Simulation summary

Task: estimate the PBEsol result for potassium bromate (KBrO₃) in R3m.
Answer: elastic tensor component C33 23.25 GPa, elastic tensor component C44 16.34 GPa, Hill-averaged Poisson ratio 0.219, isotropic aggregate VP 3.484 km/s, polycrystalline transverse sound velocity 2.089 km/s and Debye temperature derived from elastic moduli 269.5 K

Task: estimate the SCAN result for ZrTiC in R3m.
Answer: calculated E_gap 0.00 eV

Task: estimate the PBEsol result for osbornite (titanium nitride) (+1% uniaxial strain along [111]).
Answer: calculated E_gap 0.00 eV
In the lab, unstrained TiN (rock-salt (B1), Fm-3m) shows a band gap of 0 eV (a metal, no gap).

Q: What does LDA give for TiNiSi in F4̄3m?
A: The elastic tensor component C44 is 113.9 GPa, the Hill-averaged Poisson ratio is 0.258, the isotropic aggregate VP is 7.706 km/s, the polycrystalline transverse sound velocity is 4.399 km/s and the Debye temperature derived from elastic moduli is 609.1 K.